Simulation summary

Q: What does r2SCAN+rVV10 give for Li$_4$Cu$_2$Te$_3$ (space group No. 139)?
A: The total magnetic moment per atom is 0.00 μ_B/atom.

Task: estimate the DFT-PBE result for Lu2Ni3Si5 (space group Ibam).
Answer: total magnetic moment per atom 0.00 μ_B/atom

Q: What does DFT-r2SCAN give for CoTi$_2$S$_4$ (space group No. 12)?
A: The total magnetic moment per atom is 0.00 μ_B/atom.

Q: What does r2SCAN+U give for Mg$_4$V$_5$O$_9$ (space group No. 12)?
A: The total magnetic moment per atom is 0.00 μ_B/atom.

Q: What does r2SCAN+rVV10 give for SrFeSiO$_4$ (space group No. 82)?
A: The total magnetic moment per atom is 0.00 μ_B/atom.

Task: estimate the DFT-r2SCAN result for MnCrTe$_2$I (space group No. 62).
Answer: total magnetic moment per atom 1.60 μ_B/atom

Task: estimate the DFT-HSE06 result for BaMgH$_4$ (space group No. 63).
Answer: total magnetic moment per atom 0.00 μ_B/atom

Task: estimate the r2SCAN+rVV10 result for Cu$_3$BrCl$_2$ (space group No. 44).
Answer: total magnetic moment per atom 0.00 μ_B/atom